First-principles data

NaZn13 (Fm-3c) was studied in DFT-r2SCAN, where its permittivity at 633 nm (ε1) equals -18 and its permittivity at 633 nm (ε2) equals 39.
Within r2SCAN+rVV10, AgBr5GeK2 (Cmc2_1) is found to have a mean Bader charge (K) of 0.85 e, a mean Bader charge (Ag) of 0.44 e, a mean Bader charge (Ge) of 1.01 e and a mean Bader charge (Br) of -0.63 e.
Within r2SCAN+rVV10, C19H11BrN2O3 (P-1) is found to have an electrons per atom (filled shells, C 2p) of 2.6, a band centre from the valence band top (filled shells, C 2p) of -5.30 eV, an electrons per atom (filled shells, H 1s) of 0.6, a band centre from the valence band top (filled shells, H 1s) of -6.26 eV, an electrons per atom (filled shells, O 2p) of 4.2 and a band centre from the valence band top (filled shells, O 2p) of -5.12 eV.
Within DFT-r2SCAN, Li4Tm3YSe8 (R-3m) is found to have an electron density of states mass of 1.0 m_e, an effective density of conduction states at 300 K of 2.6e+19 per cm³, a distance to the next conduction band of 0.00 eV, a hole mass of 0.78 m_e, a hole density of states mass of 2.3 m_e and an effective density of valence states at 300 K of 8.5e+19 per cm³.
Ba3Sn4Sr4 (Immm) was studied in DFT-HSE06, where its calculated least direct gap equals 0.54 eV, its calculated band gap with spin-orbit coupling equals 0.37 eV and its calculated least direct gap with spin-orbit coupling equals 0.48 eV.
Within r2SCAN+rVV10, C6H6Cl2KNO3S (P2_1/c) is found to have a mean Bader basin volume (K) of 19.1 Å³, a mean Bader basin volume (C) of 10.6 Å³, a mean Bader basin volume (O) of 18.0 Å³, a mean Bader basin volume (N) of 15.3 Å³, a mean Bader basin volume (H) of 4.9 Å³ and a mean Bader basin volume (S) of 5.6 Å³.
Fe2Hf3 (P4/mmm) was studied in DFT-r2SCAN, where its shear modulus equals 68.0 GPa, its Young's modulus equals 175 GPa, its Poisson ratio equals 0.28, its density equals 12.8 g/cm³, its hydrostatic bulk modulus equals 135 GPa and its universal anisotropy index equals 0.16.
Within DFT-r2SCAN, Al3Mo (C2/m) is found to have a states at the Fermi level per eV per atom of its element (Mo 4d) of 0.037 and a states at the Fermi level per eV per atom of its element (Al 3p) of 0.015.
Within DFT-r2SCAN, ZnInAl (Pm) is found to have an absorption of a small sphere in water (400 to 700 nm) of 6.2 μm²/μm³ and an absorption of a small sphere in water (700 to 1350 nm) of 2.3 μm²/μm³.
Within DFT-HSE06, Cl5K2LiSr (Cmc2_1) is found to have a calculated band gap of 6.5 eV.
Tl3SbBr6 (P42/m) was studied in r2SCAN+rVV10, where its electron density of states mass equals 0.57 m_e, its effective density of conduction states at 300 K equals 1.1e+19 per cm³, its distance to the next conduction band equals 0.10 eV, its hole mass equals 0.97 m_e, its hole density of states mass equals 2.0 m_e and its effective density of valence states at 300 K equals 7.2e+19 per cm³.
Within DFT-r2SCAN, B2BiCaO6 (R-3) is found to have a quadrupole coupling size (Bi) of 26.2 MHz, a highest NQR line (Bi) of 4.37 MHz, a field gradient Vzz (B) of 3.11 ×10²¹ V/m², a field gradient's asymmetry (B) of 0.00, a quadrupole coupling size (B) of 3.05 MHz and a highest NQR line (B) of 1.52 MHz.